{"compound": "bare (110) face of tungsten", "system": "(cyclopentadienyl)tris(dimethylamido)hafnium adsorbed on a full inhibitor layer of pyridine (bound by pyridine → C5H4N* + ½ H2; 4.7 per nm²), less one molecule per cell,, lateral cell area 1.48 nm², under 10 Pa of gas", "method": "transition-state theory on r2SCAN+rVV10", "remark": "not checked against measurements; with estimated vibrations", "common logarithm of the fraction of sites occupied by the intact molecule at equilibrium at 250 °C, disregarding reactions": -5.2}
{"compound": "tetragonal (P42/nmc) Hf0.5Zr0.5O2 with Y on 9.38% of the cation sites and P on 9.38% of the cation sites", "system": "stress-free, one quasi-random Hf13Zr13Y3P3O64 cell", "method": "HSE06 hybrid DFT", "remark": "not checked against measurements; the tetragonal cell is distorted, and is tetragonal only on average", "calculated band gap (counting any defect levels) [eV]": 5.7}
{"compound": "tetragonal ZrO2", "system": "Mg at an interstitial site (Mg_i)", "method": "r2SCAN with HSE06 band edges + a polaron self-interaction correction", "remark": "a lower state may be missing; such peaks were too low in GaN", "emission peak energy for radiative hole capture in charge state +1 [eV]": 4.11}
{"compound": "reaction [TiF2(OH)2(H2O)2] + HF ⇌ [TiF3(OH)(H2O)2] + H2O in aqueous solution", "method": "r2SCAN-D4/SMD//B3LYP-D4 with 12 explicit outer waters", "remark": "not checked against measurements, and ωB97M-V/SMD's mean absolute error on binding constants is 1.8 log units", "log_10 K (25 °C)": 3.0}
{"compound": "gas-phase reaction C6H5NH2 + Si(NH2)4 → NH3 + Si(NH2)3(NHC6H5)", "system": "second reactant: a molecular model of an amino group; surface modeled: silicon nitride", "method": "ωB97X-D3(BJ)", "H–N interatomic distance for the bond that reacts in the first reactant [Å]": 1.01, "Mayer bond order of the first reactant's reacting hydrogen–nitrogen bond": 0.98, "length of the reacting Si–N bond in the second reactant [Å]": 1.72, "second-reactant Mayer bond order for the Si–N bond that undergoes reaction": 1.18, "Hirshfeld partial charge on the Si atom of the second reactant [e]": 0.46}
{"compound": "clean, distorted cubic TaN(100) surface", "system": "Mo atom (in F6Mo; bonded to 6 F, and to N and Ta of the surface) of reacted MoF6 (split into F5Mo (on N and Ta) and F (on Ta)), 0.65 nm⁻² coverage", "method": "r2SCAN ΔSCF on r2SCAN+rVV10 geometries", "remark": "its lab check passed, but had no case like this; the thin slab distorts; the surface is metastable, as it has a lower form; the slab is probably too thin, so it may be 0.4 eV off; its calibration, in a metal, may not carry over; other products may be lower; less sure for a transition metal in a compound", "Mo 3d5/2 binding energy (referenced to the Fermi level, calibrated to one measured line) [eV]": 229.78}
{"compound": "elementary step RuO3* + * → RuO2* + O* on Ru(10-15)", "method": "rev-vdW-DF2", "remark": "this method missed its lab check; the barrier may be too low, as DFT didn't follow the whole path", "forward barrier Ea,fwd, referenced to the adsorbed reactant [eV]": 0.16, "transition-state energy relative to the gas-phase reactant [eV]": -6.20}
{"compound": "Si", "system": "Au–C defect pair (AuSi–CSi), charge -1, spin 1, about C3v symmetry, nucleus: Si with 3 Si at 2.35 Å and 1 Au at 2.47 Å, 2.47 Å from the atom with the most spin, mean of 3 alike", "method": "HSE06 hybrid DFT", "spin density integrated over the atom's Voronoi cell [electrons]": 0.263, "l = 0 projected spin population in the atom's PAW sphere [electrons]": 0.022, "p contribution to the site's PAW-sphere spin magnetisation [electrons]": 0.091, "d contribution to the site's PAW-sphere spin magnetisation [electrons]": 0.003}